DFT results

Ta4Fe3 (I4/mmm) by DFT-r2SCAN → d_NN(Fe–Fe) 2.59 Å, NN Ta–Fe separation 2.63 Å
ZnMg₅ (Cm, monoclinic) by DFT-r2SCAN → NN Mg–Zn separation 2.90 Å, d_NN(Mg–Mg) 2.97 Å
Pd₅SbSe₂ (I4/mmm, tetragonal) by r²SCAN+rVV10 → NN Pd–Se separation 2.49 Å, d_NN(Pd–Pd) 2.80 Å, NN Pd–Sb separation 2.80 Å
Zn₅AgCu (P4/mmm, tetragonal) by DFT-r2SCAN → NN Cu–Zn separation 2.44 Å, d_NN(Zn–Zn) 2.67 Å, NN Ag–Zn separation 2.72 Å
Ga₃IrCa (I4mm, tetragonal) by DFT-r2SCAN → NN Ir–Ga separation 2.41 Å, NN Ca–Ga separation 3.19 Å
Ca2Au3ZnAl4 (P-4m2) by DFT-r2SCAN → NN Au–Al separation 2.51 Å, NN Zn–Al separation 2.58 Å, NN Ca–Al separation 3.28 Å
RuLiRbF₆ (P312, trigonal) by DFT-r2SCAN → NN Ru–F separation 1.93 Å, NN Li–F separation 2.03 Å, NN Rb–F separation 2.79 Å
Al₂GaPtLa (I4mm, tetragonal) by DFT-r2SCAN → NN Pt–Al separation 2.49 Å, NN Pt–Ga separation 2.53 Å, NN La–Ga separation 3.19 Å
Ir₃NiHf₂Si₄ (P4̄m2, tetragonal) by DFT-r2SCAN → NN Ir–Si separation 2.34 Å, NN Ni–Si separation 2.38 Å, NN Hf–Si separation 2.82 Å
V₄ThO₁₂ (I4₁/acd, tetragonal) by DFT-r2SCAN → NN V–O separation 1.64 Å, NN Th–O separation 2.39 Å
ordered Sr₀.₅Ca₀.₅MgIn (P3̄m1, trigonal) by DFT-r2SCAN → NN Mg–In separation 2.93 Å, NN Ca–Mg separation 3.34 Å, NN Sr–In separation 3.66 Å
ZnSr₂SbO₆ (R3̄, rhombohedral) by DFT-r2SCAN → NN Sb–O separation 1.97 Å, NN Zn–O separation 2.05 Å, NN Sr–O separation 2.57 Å
Re₄Si₇ (Cm, monoclinic) by DFT-r2SCAN → NN Re–Si separation 2.39 Å
NiTcLaSi₂ (I4̄m2, tetragonal) by DFT-r2SCAN → NN Ni–Si separation 2.37 Å, NN Tc–Si separation 2.37 Å, NN La–Si separation 3.22 Å
YFeNiGe2 (I-4m2) by DFT-r2SCAN → NN Fe–Ge separation 2.36 Å, NN Ni–Ge separation 2.36 Å, NN Y–Ge separation 3.14 Å
Rb₂Na₄P₆O₁₈·6H₂O (P1̄, triclinic) by DFT-r2SCAN → NN H–O separation 0.97 Å, NN P–O separation 1.48 Å, NN Na–O separation 2.31 Å, NN Rb–O separation 2.94 Å
Mg2BiS (R-3m) by DFT-r2SCAN → NN Mg–S separation 2.64 Å, NN Mg–Bi separation 3.03 Å
SnZn₂Ag₂ (P4/mbm, tetragonal) by DFT-r2SCAN → d_NN(Zn–Zn) 2.67 Å, NN Ag–Zn separation 2.72 Å, d_NN(Sn–Sn) 2.91 Å
Bi₄In₃Mg₂ (C2/m, monoclinic) by r²SCAN+rVV10 → NN Mg–Bi separation 2.91 Å, NN In–Bi separation 3.23 Å, d_NN(In–In) 3.36 Å
CsAgIrCl6 (P312) by r²SCAN+rVV10 → NN Ir–Cl separation 2.33 Å, NN Ag–Cl separation 2.66 Å, NN Cs–Cl separation 3.41 Å
Bi₃Pd₁₂Ni (P4/mmm, tetragonal) by DFT-r2SCAN → NN Ni–Pd separation 2.72 Å, d_NN(Pd–Pd) 2.72 Å, NN Pd–Bi separation 2.80 Å
AuAgPd (C2/m, monoclinic) by DFT-r2SCAN → NN Pd–Au separation 2.82 Å, d_NN(Ag–Ag) 2.83 Å
Ru₃CoLa₂ (R3̄m, rhombohedral) by DFT-r2SCAN → NN Co–Ru separation 2.69 Å, NN La–Ru separation 3.15 Å
Nb2VSe2S4 (P3m1) by r²SCAN+rVV10 → NN Nb–S separation 2.48 Å, NN V–Se separation 2.49 Å
cupric oxide (CuO) (C2/m, monoclinic) by r²SCAN+U → NN Cu–O separation 1.92 Å
GaZn₈Au₆ (R3̄, rhombohedral) by DFT-r2SCAN → NN Au–Zn separation 2.55 Å, NN Au–Ga separation 2.64 Å
YAgAu (P4/nmm) by DFT-r2SCAN → d_NN(Ag–Ag) 2.97 Å, NN Y–Au separation 2.97 Å
TiCu₂F₈ (C2/m, monoclinic) by r²SCAN+U → NN Cu–F separation 1.86 Å, NN Ti–F separation 1.87 Å
Dy4Co3Ga16 (P4/mmm) by DFT-r2SCAN → NN Co–Ga separation 2.37 Å, d_NN(Ga–Ga) 2.53 Å, NN Dy–Ga separation 2.97 Å
Co₃NiNa₄O₈ (R3̄m, rhombohedral) by r²SCAN+U → NN Co–O separation 1.93 Å, NN Ni–O separation 1.98 Å, NN Na–O separation 2.28 Å
Sc2ZrCo3 (P-3m1) by DFT-r2SCAN → NN Zr–Co separation 2.69 Å, NN Sc–Co separation 2.71 Å
BaSrMnSe3 (Cmcm) by r²SCAN+rVV10 → NN Mn–Se separation 2.49 Å, NN Sr–Se separation 3.06 Å, NN Ba–Se separation 3.33 Å